Crystal  Space group  Case  Theory  Remark  Result
monoclinic hafnium(IV) oxide  P2$_{1}$/c  In substitutional on Hf, in its lowest form at each charge  HSE  not checked against measurements  relaxation volume in charge state -1 with the Fermi level at the valence band maximum 3.5 Å³; relaxation volume in charge state -1 with the Fermi level at the conduction band minimum 3.5 Å³; change in formation energy per unit tensile biaxial strain in the (001) plane for charge state -1 with the Fermi level at the valence band maximum -77 meV/%; strain sensitivity of the charged-state formation energy at the VBM, q = -1, uniaxial tensile stress along [100], signed per unit tensile strain -55 meV/%
gallium(III) antimonide-I  -  Te substitutional on Sb, charge +1, no free-carrier scattering, 1e20 defects/cm³  HSE06 (partly with r²SCAN force constants) + T-matrix and Boltzmann transport  the same calculation in r2SCAN missed its lab check on dopants that give free carriers  avg. phonon-defect scattering rate (ΔM only, f = 0.5 THz) 0.00012 ns⁻¹; avg. phonon-defect scattering rate (ΔM only, f = 1 THz) 0.0026 ns⁻¹; avg. phonon-defect scattering rate (ΔM only, f = 1.5 THz) 0.039 ns⁻¹; avg. phonon-defect scattering rate (ΔM only, f = 2 THz) 0.13 ns⁻¹; avg. phonon-defect scattering rate (ΔM only, f = 3 THz) 0.034 ns⁻¹